DFT results

We ran HSE12s on the (10-10) surface of Au5Al (P-62m) (17.2 Å film) (remark: doubtful: it includes the strain energy of another functional's geometry) and found that its surface energy γ is 0.96 J m-2. We ran r2SCAN on MgTiCuIn (P4mm) and found that its length of lattice vector a is 3.044 Å, its unit-cell edge length c is 7.570 Å, its crystal density is 5.930 g/cm^3, its mean nearest-neighbor separation is 2.746 Å and its min. internuclear distance is 2.637 Å.